DFT results

compound	space group	system	method	remark	result	lab value
Na7SbO6	R3	-	G0W0+BSE	-	Eb^exc of the direct-exciton ground state 0.886 eV; n_BSE(589 nm) 1.792	-
LaZrNO2	I2_12_12_1	-	HSE06+BSE	doubtful	Eb^exc of the direct-exciton ground state 0.336 eV; optical gap (lowest bright exciton) 3.175 eV; n_BSE(589 nm) 2.546	-
In2ZrBr6	P-3m1	-	HSE06+BSE	-	Eb^exc of the direct-exciton ground state 0.647 eV; optical gap (lowest bright exciton) 2.566 eV	-
orthorhombic SiS2	Ibam	-	HSE06+BSE	-	Eb^exc of the direct-exciton ground state 0.965 eV; n_BSE(589 nm) 2.231	-
MoO3-II	-	(001) in-plane biaxial strain of +4.5%	HSE06+BSE	-	Eb^exc of the direct-exciton ground state 1.740 eV; optical gap (lowest bright exciton) 3.613 eV; n_BSE(589 nm) 2.364	unstrained MoO3 (Pnma): refractive index 2.3
YOI	Pmmn	-	HSE06+BSE	-	Eb^exc of the direct-exciton ground state 0.866 eV; optical gap (lowest bright exciton) 3.909 eV; n_BSE(589 nm) 2.184	-
TeBr3	Cm	-	HSE06+BSE	-	Eb^exc of the direct-exciton ground state 1.077 eV; optical gap (lowest bright exciton) 2.233 eV	-
LuAlCl6	C2	-	HSE06+BSE	doubtful	Eb^exc of the direct-exciton ground state 1.470 eV; optical gap (lowest bright exciton) 4.898 eV; n_BSE(589 nm) 1.893	-
xenotime-type LuPO4	-	-	HSE06+BSE	doubtful	Eb^exc of the direct-exciton ground state 2.099 eV; optical gap (lowest bright exciton) 5.964 eV; n_BSE(589 nm) 1.865	refractive index 1.675 (at 589 nm, in the basal plane)
LuGaB2O6	R-3	-	HSE06+BSE	doubtful	Eb^exc of the direct-exciton ground state 1.593 eV; optical gap (lowest bright exciton) 5.708 eV; n_BSE(589 nm) 1.917	-
ScSeF	C2/m	(001) in-plane biaxial strain of +0.75%	G0W0+BSE	-	Eb^exc of the direct-exciton ground state 0.347 eV; n_BSE(589 nm) 2.541	-
BN	F-43m	-	HSE06+BSE	-	Eb^exc of the direct-exciton ground state 0.338 eV; optical gap (lowest bright exciton) 9.977 eV; n_BSE(589 nm) 2.197	refractive index 2.1 (zincblende, 300 K); BN (hBN, P63/mmc): exciton binding energy 149 meV (single crystal, optical absorption and cathodoluminescence)